DFT results

compound	space group	system	method	remark	result
3C-SiC	F4̄3m, #216	calcium incorporated on the carbon sublattice, chemical potentials referenced to the elemental phases	HSE06	not checked against measurements	formation energy with the Fermi level at midgap 9.01 eV; most stable charge state with the Fermi level at midgap 2 e; ΔE_f(q = +4) with the Fermi energy at the VBM 5.37 eV; ΔE_f(q = +3) with the Fermi energy at the VBM 5.78 eV; ΔE_f(q = +2) with the Fermi energy at the VBM 6.78 eV; ΔE_f(q = +1) with the Fermi energy at the VBM 8.31 eV
w-AlN:In with In at 33.3% of cation sites	-	(0001) film, +1% biaxial strain, Al₃₂In₁₆N₄₈ SQS cell, homogeneous polarization switching via the h-BN-like structure	LDA	the same calculation in r2SCAN+rVV10 missed its lab check; real films switch at far lower fields	intrinsic coercive field from the maximum slope of the switching path, forward 35.8 MV/cm; intrinsic coercive field from the maximum slope of the switching path, backward 36.3 MV/cm
H-passivated InN(0001) (2×2) surface with N adatoms	-	reaction H(g) + H* → H2(g) (abstraction by a radical) at a surface N adatom, in-plane supercell area 1.30 nm²	transition-state theory on HSE06-D3(BJ)//r2SCAN+rVV10	r2SCAN+rVV10 missed its lab check on barriers	log10(rate/s⁻¹) per free site from the gas at 1 Torr, 400 °C 3.1; log10(rate/s⁻¹) per free site from the gas at 1 Torr, 550 °C 3.6; log10(rate/s⁻¹) per free site from the gas at 1 Torr, 700 °C 3.9
P-doped Si₃Ge (P-4m2, 3.12% of Ge sites substituted, 3.8×10²⁰ cm⁻³)	-	non-SOC calculation, ordered alloy host at its undoped r2SCAN lattice constants, periodic neutral impurity array	LAK on r2SCAN geometries	not checked against measurements	change in VBM energy due to doping, with the host atom cores as reference -0.027 eV; spectral weight retained by the valence band edge 98 %; phosphorus character of the valence band edge 0.5 %; ΔE_C on doping (host-core aligned) -0.069 eV; remaining spectral weight at the bottom of the conduction band 93 %; percentage contribution of phosphorus to the conduction band minimum (CBM) 5.0 %
gaseous ZnMe2(NCMe)	-	name: (acetonitrile)dimethylzinc	ωB97M-V//ωB97X-D3(BJ)	-	carbon 2p content of the orbital vacated by vertical electron removal 87 %; carbon 2s content of the orbital vacated by vertical electron removal 6 %; fraction of the vertically ionized orbital outside the occupied free-atom shells 5 %; r.m.s. radius of the orbital that loses an electron on vertical ionisation 2.0 angstrom
densified amorphous SiO2	-	one Ar atom	transition-state theory on rev-vdW-DF2 on r2SCAN+rVV10 geometries	not checked against measurements; the glass is a bond-switching model; uncertain by an order of magnitude or more; a real film may be far more permeable	log10 permeability in mol/(m s Pa) at 25 °C (dilute-gas limit, median of 5 cells) -53.4; log10 permeability in mol/(m s Pa) at 200 °C (dilute-gas limit, median of 5 cells) -38.9; log10 permeability in mol/(m s Pa) at 400 °C (dilute-gas limit, median of 5 cells) -31.6; log10 permeability in mol/(m s Pa) at 900 °C (dilute-gas limit, median of 5 cells) -24.2
AuAl2	Fm-3m	slip by 1/2[1-10] on (110), between atomic planes 2.13 Å apart	r2SCAN	-	magnitude of the slip vector 4.251 angstrom
gas-phase dissociative electron attachment e⁻ + TaF5(SMe2) → TaF5⁻ + Me2S	-	-	ωB97M-V//ωB97X-D3(BJ)	not checked against measurements	0 K thermochemical limit for the reaction -0.20 eV
cubic SiC (3C, F-43m) with 6.25% of the silicon atoms replaced by tellurium (3.0×10²¹ cm⁻³)	-	periodic neutral impurities, r2SCAN lattice of the undoped host, spin-orbit coupling neglected	HSE06 on r2SCAN geometries	not checked against measurements	band velocity at E_F normalised to the undoped value after correction for band folding by the dopant array 0.99; spectral weight retained by the unfolded band at E_F 94 %; tellurium admixture in the band at the Fermi energy 21 %; band weight on replaced host atom (undoped, at FS) 4.9 %
amorphous In-Ga-Zn oxide (In:Ga:Zn = 3:1:1)	-	In atom (neighbours O at 2.06, 2.08, 2.14, 2.18 and 2.28 Å; nearest metal In at 3.22 Å; 2.65 Å from the defect) at interstitial H (charge +1; as a hydroxyl; nearest metals Ga at 2.5 Å, Zn at 2.6 Å, In at 2.7 Å, In at 2.9 Å and In at 3.1 Å)	LAK ΔSCF on r2SCAN geometries	not checked against measurements; a learned potential made the glass; without the cell's charged background, about 0.2 eV higher per unit of positive charge	XPS chemical shift ΔE_b of the In 3d level relative to its mean in the defect-free film 0.43 eV
reaction Ge(NH₂)(g) → Ge(g) + NH₂(g)	-	-	PBE0-D3(BJ)//ωB97X-D3(BJ)	not checked against measurements; an atom's spin-orbit lowering may be too small	bond strength (BDE, 0 K) 3.60 eV
gas-phase protolysis Pt(CH3)2(cod) + HI → Pt(CH3)(cod)I + CH4	-	cod: 1,5-cyclooctadiene	ωB97M-V//ωB97X-D3(BJ)	-	Eckart tunnelling factor κ at 100 °C for the highest TS 2.2; Eckart tunnelling factor κ at 200 °C for the highest TS 1.6; Eckart tunnelling factor κ at 300 °C for the highest TS 1.4; Eckart tunnelling factor κ at 400 °C for the highest TS 1.3
amorphous In-Ga oxide (In:Ga = 3:1)	-	O atom (neighbours In at 2.07 Å (which has 6 O), In at 2.23 Å (6 O), In at 2.34 Å (6 O), In at 2.60 Å (6 O)), defect-free, quenched sample 2, 1 eV broadening, energy scale calibrated to ZnO's measured peak	LAK with a full core hole on r2SCAN geometries	such values missed their lab check; a learned potential made the glass	oxygen K-edge photoabsorption onset (defined by σ reaching 0.25 Mb) 530.71 eV; centroid energy of the O K-edge absorption spectrum between 528 and 548 eV 537.83 eV; E_peak (O K-edge XAS, peak 1 of 2) 532.2 eV; position of the 2nd of 2 oxygen K-edge absorption peaks 538.0 eV
GeSe₂ glass	-	reaction Se-Se + HF → Se-F + H-Se of one molecule with one Se-Se bond, at one 2.41 Å bond picked for a low transition state and for a low product, with the attacked Se bonded to 1 Ge and 1 Se, and the leaving Se to 1 Ge and 1 Se at an angle of 86° to the bond	r2SCAN on r2SCAN+rVV10 geometries	barely checked against measurements; a learned potential made the glass; probably about 0.2 eV too low, to judge by coupled cluster on molecules	E_TS (vs. free gas + empty glass) 1.01 eV; ΔE‡ relative to the molecule's lowest minimum beside the bond 1.42 eV
antiparallel bilayer of MoSe2 on WSe2 sliding from AbA BaB to AbA CbC stacking	-	bottom-up stacking notation, uppercase anions, strained into a commensurate 1×1 cell	optB86b-vdW	not checked against measurements	a-axis lattice constant 3.294 angstrom; shift in the vacuum electrostatic potential step, Δ(V_above − V_below) 1.1 mV; switchable 2D sheet polarization (half the size of the change in dipole per area normal to the plane) 0.005 pC/m
the reaction Ru(PhEt)(chd)* → Ru(cyclo[CH2CHCHCHCHCH])(PhEt)* + H* on Ru(0001) precovered with 5.0 H per nm²	-	1.59 nm² cell, PhEt: ethylbenzene, chd: 1,3-cyclohexadiene	r2SCAN+rVV10//rev-vdW-DF2	the same calculation in rev-vdW-DF2 missed its lab check on clean surfaces' barriers; the search may have missed a lower arrangement of the layer	activation energy from the adsorbed reactant 1.33 eV; TS energy shift, covered minus clean surface, gas-referenced 0.08 eV